Computed values

According to r²SCAN + spin-orbit coupling, CuInHfS4 in Imma, orthorhombic has a valence-band spin splitting Δv of 0.00 meV, a k-linear spin-splitting coefficient of the valence band of 0.00 eV Å, an energy separation of the spin-split conduction bands of 0.00 meV and a conduction-band spin-splitting coefficient α of 0.00 eV Å.

At the r2SCAN level, LaPd2Al10 in Fmmm, orthorhombic (remark: metallic, and in good metals electrons carry most of the heat) shows a Pugh's ductility index (B/G) of 2.03, a longitudinal speed of sound of 5.97 km s⁻¹, a transverse speed of sound of 3.25 km s⁻¹, an average acoustic velocity of 3.63 km s⁻¹, a θD of 419 K and a minimum phonon thermal conductivity of 1.0 W/mK.

At the HSE06 level, CuSF in P-1, triclinic shows a calculated Eg of 0.73 eV.

According to r²SCAN+U shifted to the HSE06 gap, UBrF2 in Cmcm, orthorhombic has a long-wavelength limit of the optical refractive index n∞ of 1.85, an electronic part of the relative permittivity (εel) of 3.44, a refractive index at a wavelength of 589 nm of 1.90, a long-wavelength refractive-index anisotropy of 0.171, an optical anisotropy Δn (589 nm) of 0.193 and a V-number of 25.